formula, space group, system, method, remark, result
O vacancy–F complex near the amorphous Al2O3/bixbyite In2O3(001) interface, -, 1.2 Å into the amorphous Al2O3 from interface 1, r2SCAN, one site in one model; a lower structure may be missing; not checked against measurements, binding energy (positive if bound) relative to interstitial F 5.2 Å into the amorphous Al2O3 (Fermi level at the VBM of bixbyite In2O3) 2.03 eV; binding energy (positive if bound) relative to interstitial F 5.2 Å into the amorphous Al2O3 (Fermi level at mid-gap of bixbyite In2O3) 2.03 eV; binding energy (positive if bound) relative to interstitial F 5.2 Å into the amorphous Al2O3 (Fermi level at the CBM of bixbyite In2O3) 2.03 eV
[LaF6]³⁻ in aqueous solution, -, "octahedral, singlet", ωB97M-V/SMD//B3LYP-D4 with no outer waters, -, La IAO atomic charge 1.57 e; average F ligand charge (IAO) -0.76 e
gas-phase reaction NI → N + I, -, -, ωB97M-V//PBE0-D3(BJ), not checked against measurements, reaction enthalpy for bond cleavage at 298 K 152.1 kJ/mol; reaction Gibbs free energy at 298 K and 1 bar 125 kJ/mol; reaction Gibbs free energy at 500 K and 1 bar 106 kJ/mol; reaction Gibbs free energy at 700 K and 1 bar 87 kJ/mol
zinc-blende boron phosphide, "F-43m, No. 216", "fluorine at the phosphorus position, charge +1, 1 unpaired electron, F relaxed off the site, no free-carrier scattering, 1e20 defects/cm³", HSE06 (partly with r2SCAN force constants) + T-matrix and Boltzmann transport, "the same calculation in r2SCAN missed its lab check on dopants that give free carriers; leaves out scattering by the defect's spin or reorientation; from a small supercell, whose images affect the defect strongly", relative reduction in κ_ph (300 K) 75 %; defect-induced thermal resistivity at 300 K 5.5 m K/kW
amorphous Al2O3 film surface with an areal OH density of 7.2/nm², -, "reaction C4H11OSi* + H* → C4H12OSi at a full inhibitor layer of butylsilane (bound by SiH3(nBu) + H* → SiC4H11* + H2; 2.7 per nm²), 1.11 nm² cell", optB88-vdW//r2SCAN+rVV10, r2SCAN+rVV10 missed its lab check on layers' densities and losses; one patch of a glass that a learned potential made; the reference surface relaxed to a lower form; the slab has a lower form, "activation energy 0.42 eV; energy change of reaction, with the products still adsorbed 0.28 eV; reaction energy to the separated products 1.84 eV; energy cost of desorbing the volatile by-product 1.56 eV"
Pt (platinum), "Fm-3m, No. 225", "freestanding nanowire (growth direction [111], diameter 0.73 nm), 19 atoms per repeat", r2SCAN on rescaled PBEsol geometries, -, DOS at E_F 1.07 states/(eV atom)
HfO2 in the tetragonal P42/nmc phase with 18.8% silicon substitution on the cation sublattice, -, "stress-free, one quasi-random Hf26Si6O64 cell", r2SCAN+rVV10, "the tetragonal cell is distorted, and is tetragonal only on average", mean Bader charge on Si atoms 3.31 e; mean Bader charge on Hf atoms 2.73 e; mean Bader charge on O atoms -1.42 e
a-InGaZnO (In:Ga:Zn = 5:1:6), -, "O atom (bonded to 1 In, 2 Ga and 1 Zn; 3.96 Å from the defect) at interstitial H (charge -1; as a hydroxyl; nearest metals Zn at 2.3 Å, Zn at 2.4 Å, In at 2.7 Å, In at 2.7 Å and In at 3.1 Å)", r2SCAN, "not checked against measurements; a learned potential made the glass; metals trap two of the electrons, and in HSE06 such forms are almost never as stable as charge +1; includes a lasting rearrangement of the glass; without the cell's charged background, about 0.2 eV higher per unit of positive charge; with the core hole its sign may differ", "ΔE_B(O 1s, initial state) with respect to the pristine-film O average 0.84 eV; defect-induced initial-state shift in the O 1s binding energy of the same atom 0.05 eV"
the reaction CH3CHCH2* → CH3CHCH* + H* on Si-terminated NbSi2(10-12), -, -, harmonic transition-state theory on optB88-vdW//rev-vdW-DF2, the same calculation in rev-vdW-DF2 missed its lab check on barriers, "200 °C forward rate constant, log10(k/s⁻¹) 5.4; 300 °C forward rate constant, log10(k/s⁻¹) 6.7; 400 °C forward rate constant, log10(k/s⁻¹) 7.7; log10 k_b (s⁻¹ per site, unit coverages) at 300 °C 3.1; log10 of the fraction of gas-phase collisions with the surface that lead to reaction at 300 °C -2.4"
gaseous MgCp(SH), -, name: (cyclopentadienyl)(sulfanyl)magnesium, B2GP-PLYP-D3(BJ)//ωB97X-D3(BJ), not checked against measurements, vertical ionisation energy (VIE) 8.82 eV; adiabatic IE 8.67 eV; adiabatic electron affinity (EA_a) 0.25 eV; vertical detachment energy of the anion 0.94 eV
Mo2N (dimolybdenum nitride), "I41/amd, No. 141", "random distribution of O on the N sublattice, 3.1 per 100 lattice sites, or 9% of the N sites", LDA on PBEsol geometries, "the perfect host distorts too; even the perfect host changes shape in PBEsol, so it may not keep this structure", DOS at E_F 0.60 states/(eV atom)
an isolated pair of neutral Ga and Sr atoms, -, "lowest electronic state found, the interaction energy over the bare nuclei's repulsion", scalar-relativistic r2SCAN, not checked against measurements, φ(r = 2 Å) 0.000380; φ(r = 2.2 Å) 0.000147; φ(r = 2.4 Å) 3.82e-06; φ(r = 2.6 Å) -7.42e-05
gaseous AlMe2(OtBu)⁻, -, "doublet, anion of: (tert-butoxo)dimethylaluminium", ωB97X-D3(BJ), the ion is at best metastable, Al partial atomic charge (Hirshfeld) 0.14 e; least positive Hirshfeld (stockholder) charge on one coordinated methyl group -0.35 e; most positive Hirshfeld ligand charge q(CH3) -0.34 e; net Hirshfeld charge on the OtBu ligand -0.44 e; Hirshfeld spin on Al 0.70; minimum Hirshfeld spin population on a single methyl ligand 0.08
In-Ga-O in the amorphous phase (In:Ga at. ratio 1:1), -, "H atom (neighbours In at 1.87 Å (which has 4 O), In at 1.96 Å (4 O); nearest O at 2.57 and 2.68 Å) at an O vacancy holding one H (charge +1; as H on metal; the missing O was bonded to 3 In; nearest metals In at 2.0 Å, In at 2.1 Å, In at 2.5 Å, Ga at 3.2 Å and In at 3.5 Å)", r2SCAN, "such values missed their lab check, which had only other elements; a learned potential made the glass", C_Q (e²qQ/h) of ²H 0.055 MHz; quadrupolar asymmetry parameter η_Q 0.23
additional aluminum atom in the amorphous AlN matrix, -, "charge 0, mean over cells", DD-PBE0 on r2SCAN geometries, not checked against measurements; a learned potential made the glass; charge or spin leaves the guest in some cells; an electronic state is unsure; a lower path may be missing, migration barrier over 10 Å from the lowest-energy site 3.55 eV
the transition state in the aqueous oxidation of the Si-Si bond of SiH(GeH3)2-SiH3 (a cluster model of SiGe) by H2O2, -, "3 further explicit waters, etchant at 1 mol/L, one-step oxidation; at this point: 2 Si-O bonds form, Si-Si breaks, O-O breaks and 4 H transfers", B3LYP-D4/C-PCM, -, Si–Si distance to the leaving group 2.449 Å; abs(ν_imag) 490 cm⁻¹; internuclear distance of the nascent Si–O bond 2.568 Å; ∠(incoming group···central atom–leaving group) 43 °